compound	symmetry	system	functional	result
Ti2Nb2CN3(110)	P4/mmm, no. 123	8.6 Å film	MACE-MPA-0 (machine-learned potential)	surface energy 1.3 J/m2
BaCa2MgSe4	Cmcm	Te substituting for Se (next to 4 Ca), 1 in 16	r2SCAN	calculated largest energy gap near the Fermi level 2.266 eV; calculated HOMO-LUMO energy gap ΔEHL 2.266 eV